DFT results

formula  case  theory  effective coordination number of N  mean bond length of N [Å]
wurtzite AlN with Mg on 16.7% of the cation sites and Ti on 16.7% of the cation sites  (0001) film at +3% biaxial strain, one quasi-random Al32Mg8Ti8N48 cell  r²SCAN+rVV10  3.8  1.937